yttrium silver titanium sulfide (Y3Ag3TiS8) [R-3m] by r²SCAN (remark: has imaginary modes; without LO-TO splitting) -> ω_max(Γ) 301 cm⁻¹
calcium palladium oxide (Ca2Pd3O8) [R-3m], negative charge carriers (e⁻) by HSE06 with spin–orbit coupling -> Seebeck coefficient at 300 K and a carrier concentration of 1e+18 cm⁻³ -693 μV/K, Seebeck coefficient at 300 K and a carrier concentration of 1e+19 cm⁻³ -495 μV/K, Seebeck coefficient at 300 K and a carrier concentration of 1e+20 cm⁻³ -299 μV/K, Seebeck coefficient at 300 K and a carrier concentration of 1e+21 cm⁻³ -116 μV/K
Ba2OS [Pmn21] by r2SCAN+rVV10 -> gravimetric heat capacity at constant volume (298 K) 0.292 kJ/(kg K)
ordered Ba0.5Sr0.5ZnOTe [P3m1], hole-type charge carriers by HSE06 with spin–orbit coupling -> Seebeck coefficient at 300 K and a carrier concentration of 1e+18 cm⁻³ 428 μV/K, Seebeck coefficient at 300 K and a carrier concentration of 1e+19 cm⁻³ 236 μV/K, Seebeck coefficient at 300 K and a carrier concentration of 1e+20 cm⁻³ 86 μV/K, Seebeck coefficient at 300 K and a carrier concentration of 1e+21 cm⁻³ 18 μV/K
cubic CeO2, negative charge carriers (e⁻) by r2SCAN with spin–orbit coupling (remark: The electrons are so heavy that they may hop rather than move in bands, which the calculation assumes) -> Seebeck coefficient at 900 K and a carrier concentration of 1e+18 cm⁻³ -960 μV/K, Seebeck coefficient at 900 K and a carrier concentration of 1e+19 cm⁻³ -762 μV/K, Seebeck coefficient at 900 K and a carrier concentration of 1e+20 cm⁻³ -564 μV/K, Seebeck coefficient at 900 K and a carrier concentration of 1e+21 cm⁻³ -365 μV/K
MgCO3 [P321] by r²SCAN -> largest phonon frequency in the Brillouin zone 1603 cm⁻¹, highest zone-centre LO frequency 1603 cm⁻¹, phonon band centre 595 cm⁻¹, Debye temperature from the mean phonon frequency 1141 K, largest gap in the phonon spectrum 319 cm⁻¹, vibrational zero-point energy 110.6 meV/atom; vs expt.: MgCO3 (R-3c): Debye temperature 746.8 K (single crystal, 298 K, from elastic constants, Hill average from single-crystal elastic constants, ultrasonic pulse)
GaSbF6 [C2/m] by r²SCAN (remark: has imaginary modes; without LO-TO splitting) -> ω_max(Γ) 592 cm⁻¹
LuWO4Cl [P-1], at 600 K by r²SCAN -> median mean free path Λ of thermal energy carriers 10 nm, median heat-carrier speed 2.2 km s⁻¹, median τ of heat-carrying phonons 4.0 ps
BeCN2 [I-4m2], negative charge carriers (e⁻) by r2SCAN with spin–orbit coupling -> (S²σ/τ)_max at T = 300 K 12 ×10¹⁰ W/(m K² s), (S²σ/τ)_max at T = 600 K 45 ×10¹⁰ W/(m K² s), (S²σ/τ)_max at T = 900 K 91 ×10¹⁰ W/(m K² s)
TeSO4 [Cc] by r²SCAN -> energy above the hull (EAH) 90 meV/atom, crystal binding energy relative to isolated atoms 3.82 eV per atom, density ρ 4.10 g/cm³, formation enthalpy with spin-orbit coupling -1.045 eV per atom
silver zinc tin sulfide (Ag2ZnSnS4) [I-4] by r²SCAN (remark: signs depend on the cell's orientation) -> piezoelectric constant d14 16.2 pC/N, piezoelectric constant d15 -0.8 pC/N, piezoelectric constant d31 0.3 pC/N, piezoelectric constant d36 7.8 pC/N
ordered ZnTe0.25Se0.75 [R3m], negative charge carriers (e⁻) by r2SCAN with spin–orbit coupling -> Seebeck coefficient at 600 K and a carrier concentration of 1e+18 cm⁻³ -323 μV/K, Seebeck coefficient at 600 K and a carrier concentration of 1e+19 cm⁻³ -146 μV/K, Seebeck coefficient at 600 K and a carrier concentration of 1e+20 cm⁻³ -46 μV/K